Calculated properties

- tetragonal Cu2CdI4 (space group I-42m): DFT-PBE net moment 0.00 μB per atom